{"compound": "amorphous InGaZnO4 surface with an OH density of 6.9 nm⁻²", "system": "reaction [C6H6N]* + Ru(tmm)(CO)3 → [C6H6N]Ru(tmm)(CO)2* + CO (Ru(tmm)(CO)3 = tricarbonyl(trimethylenemethane)ruthenium) at a full inhibitor layer of aniline (bound by aniline + OH* → C6H6N* + H2O; 4.3 per nm²), 1.16 nm² cell", "method": "rev-vdW-DF2//r²SCAN+rVV10", "remark": "not checked against measurements; from a constrained structure, not a true saddle; one patch of a glass that a learned potential made; the slab has a lower form", "apparent activation energy relative to the separated reactants [eV]": 3.54, "activation energy E_a referenced to the adsorbed state [eV]": 3.99}
{"compound": "bare Ru(0001)", "system": "reaction [C4H11O3Si]H* + HfCl4 → [C4H11O3Si]HfCl3* + HCl at a full inhibitor layer of butyltrihydroxysilane (bound by Si(nBu)(OH)3 → SiC4H11O3* + ½ H2; 5.1 per nm²), 1.57 nm² cell", "method": "r²SCAN+rVV10", "length of the reacting H–Cl bond in the transition-state structure [Å]": 1.33, "length of the reacting Hf–O bond in the transition-state structure [Å]": 2.00, "length of the reacting O–H bond in the transition-state structure [Å]": 1.73, "length of the reacting Hf–Cl bond in the transition-state structure [Å]": 2.85}
{"compound": "amorphous-like RuO2 layer on Ru(0001) with 3.8 surface OH per nm² (modelling Ru's native oxide)", "system": "reaction Mo(NMe2)4 → C8H23MoN4* + H* (by C-H scission; Mo(NMe2)4 = tetrakis(dimethylamido)molybdenum), 1.57 nm² cell", "method": "RPBE//r²SCAN+rVV10", "remark": "r2SCAN+rVV10 missed its lab check on barriers; includes a change of the surface's moments; includes a rearrangement of the surface; its electronic state is in doubt; one patch of a glass that a learned potential made", "activation energy E_a referenced to the adsorbed state [eV]": 0.49}
{"compound": "amorphous Ta2O5 with 4.7 OH per nm², carrying the product of O-H* + Mo(PhEt)2 → O-Mo(PhEt)(PhEt·H)*", "system": "reaction Mo(PhEt)(PhEt·H)* + H2 → MoH(PhEt)(PhEt·H)* + H* (with that H on an atom that held the fragment), 1.27 nm² cell", "method": "rev-vdW-DF2//r²SCAN+rVV10", "remark": "not checked against measurements; a higher saddle may lie on the way; a lower path may exist; includes a rearrangement of the surface; one patch of a glass that a learned potential made; the adsorbed and transition states count from slightly different forms of the surface; the precursor's own reaction is doubtful; the reference surface isn't in its lowest form; the slab has a lower form; the surface rearranged as it relaxed", "activation energy E_a referenced to the adsorbed state [eV]": 1.51}
{"compound": "amorphous WO3 with 4.1 OH per nm² (a model of tungsten's native oxide), carrying the product of O-H* + Mo(NMe2)4 → O-Mo(NMe2)3* + HNMe2", "system": "H2 adsorbed, 1.46 nm² cell", "method": "r²SCAN+rVV10", "remark": "one patch of a glass that a learned potential made; the precursor's own reaction is doubtful", "adsorption-induced dipole moment per cell, positive if its positive end points away from the surface [e Å]": 0.00, "ΔZPE for adsorption [eV]": 0.05, "ΔS_ads (harmonic, 250 °C, 1 bar) [J/(mol K)]": -69}
{"compound": "bare Cu(100)", "system": "MoCl5 adsorbed on a full inhibitor layer of butanethiol (bound by BuSH → C4H9S* + ½ H2; 5.9 per nm²), less one molecule per cell,, 1.01 nm² cell", "method": "r²SCAN+rVV10", "remark": "not checked against measurements; it binds more strongly between the inhibitors; the adsorbed precursor is ionized, so this holds only at about one per cell; the reference layer relaxed to a lower form", "E_ads of the molecule (negative = bound) [eV]": -1.96}
{"compound": "bare W(110)", "system": "reaction Ru(EtCp)2 → C14H17Ru* + H* (by C-H scission; Ru(EtCp)2 = bis(ethylcyclopentadienyl)ruthenium) at a full inhibitor layer of aniline (bound by aniline → C6H6N* + ½ H2; 2.7 per nm²), 1.48 nm² cell, gas at 10 Pa", "method": "transition-state theory on rev-vdW-DF2//r²SCAN+rVV10", "remark": "not checked against measurements; assumes that the H is carried off; the inhibitors move aside, over an unknown barrier; with estimated vibrations", "log10 of the site-normalised net rate (s⁻¹) at 150 °C, parallel reactions not considered": -7.3, "log10 of the site-normalised net rate (s⁻¹) at 250 °C, parallel reactions not considered": -6.2, "log10 of the site-normalised net rate (s⁻¹) at 350 °C, parallel reactions not considered": -5.5}
{"compound": "a-Si3N4 with 4.3 NH2/nm² and 4.3 NH/nm²", "system": "reaction N-H* + Mn(iPr-amd)2 → N-Mn(iPr-amd)* + HiPr-amd (Mn(iPr-amd)2 = bis(N,N'-diisopropylacetamidinato)manganese), 2.33 nm² cell", "method": "rev-vdW-DF2//r²SCAN+rVV10", "remark": "not checked against measurements; its edge-sharing tetrahedra may be unusually reactive; one patch of a glass that a learned potential made; the slab has a lower form", "reaction energy from the separated reactants to the adsorbed products [eV]": -1.07, "overall reaction energy, separated reactants to separated products [eV]": 0.11, "net reaction energy with reactants and products at infinite separation and the surface annealed [eV]": 0.01, "E_des of the gaseous product [eV]": 1.17}
{"compound": "clean (110) surface of molybdenum", "system": "reaction C4H10O3P* + H2 → BuPO3H2 + H* at a full inhibitor layer of butylphosphonic acid (bound by BuPO3H2 → PC4H10O3* + ½ H2; 5.9 per nm²), 1.54 nm² cell, gas at 10 Pa", "method": "transition-state theory on optB88-vdW//r²SCAN+rVV10", "remark": "r2SCAN+rVV10 missed its lab check on layers' densities and losses; a higher saddle may lie on the way; a lower path may exist; other bonds change too", "decadic logarithm of the reaction probability per incident molecule at 250 °C": -14.5}
{"compound": "bare TaN(100) (cubic, distorted)", "system": "reaction [C4H9O3P]H* + HfCl4 → [C4H9O3P]HfCl3* + HCl at a full inhibitor layer of butylphosphonic acid (bound by BuPO3H2 → PC4H10O3* + ½ H2; 5.2 per nm²), less one molecule per cell,, 1.54 nm² cell, gas at 10 Pa", "method": "transition-state theory on optB88-vdW//r²SCAN+rVV10", "remark": "not checked against measurements; from a constrained structure, not a true saddle; its electronic state is in doubt; the ideal slab's distortion is peculiar to this cell; the reference layer relaxed to a lower form; with estimated vibrations", "log10 of the site-normalised net rate (s⁻¹) at 150 °C, parallel reactions not considered": -17.1, "log10 of the site-normalised net rate (s⁻¹) at 250 °C, parallel reactions not considered": -14.0, "log10 of the site-normalised net rate (s⁻¹) at 350 °C, parallel reactions not considered": -11.9}
{"compound": "NH2/OH/NH-terminated amorphous Si2N2O (1.7, 3.4 and 3.4 groups/nm², respectively)", "system": "tricarbonyl(2,3-dimethylbutadiene)ruthenium adsorbed, 1.18 nm² cell", "method": "r²SCAN+rVV10", "remark": "one patch of a glass that a learned potential made; the slab has a lower form", "shortest adsorbate–surface H–O distance (H of the adsorbate, O of the surface) [Å]": 2.36, "total Bader charge of the adsorbed molecule [e]": -0.01}
{"compound": "amorphous MoO3 with 4.1 OH per nm² (a model of molybdenum's native oxide), carrying the product of O-H* + Ru(dmpd)2 → O-Ru(dmpd)* + Hdmpd", "system": "reaction Ru(dmpd)* + H2 → RuH(dmpd)* + H* (with that H on an atom that held the fragment), 1.46 nm² cell", "method": "optB88-vdW//r²SCAN+rVV10", "remark": "not checked against measurements; one patch of a glass that a learned potential made; the precursor's own reaction is doubtful", "reaction energy from the separated reactants to the adsorbed products [eV]": -0.36}
{"compound": "clean TiN(100) surface", "system": "RuO4 adsorbed on a full inhibitor layer of hexanethiol (bound by HexSH → C6H13S* + ½ H2; 5.6 per nm²), 1.78 nm² cell", "method": "rev-vdW-DF2//r²SCAN+rVV10", "remark": "not checked against measurements", "E_ads of the molecule (negative = bound) [eV]": -0.43}
{"compound": "F-terminated amorphous HfO2 (6.7 F nm⁻²)", "system": "reaction HfCp(NMe2)3 → Hf(C5H5)(NMe2)2* + NMe2* (HfCp(NMe2)3 = (cyclopentadienyl)tris(dimethylamido)hafnium), 1.19 nm² cell", "method": "ωB97M-V//r²SCAN+rVV10", "remark": "not checked against measurements; one patch of a glass that a learned potential made; the slab has a lower form", "reaction energy to the adsorbed products relative to the separated reactants (annealed surface) [eV]": -2.62}
{"compound": "hydroxyl-covered hexagonal La2O3(0001) (OH coverage 10.0 nm⁻²)", "system": "reaction MoF6 → MoF5* + F*, 1.20 nm² cell", "method": "rev-vdW-DF2//r²SCAN+rVV10", "remark": "r2SCAN+rVV10 missed its lab check on barriers; other bonds change too; the slab has a lower form; the surface has many forms, and lower ones may exist", "apparent activation energy relative to the separated reactants [eV]": -2.32}
{"compound": "clean TiSi2(001) with the C54 structure", "system": "reaction C6H9* + H2O → hexyne + OH* at a full inhibitor layer of 3-hexyne (bound by hexyne → C6H9* + H*; 2.6 per nm²), 1.57 nm² cell", "method": "optB88-vdW//r²SCAN+rVV10", "remark": "r2SCAN+rVV10 missed its lab check on layers' densities and losses; the slab has a lower form", "E_des of the gaseous product [eV]": 1.72}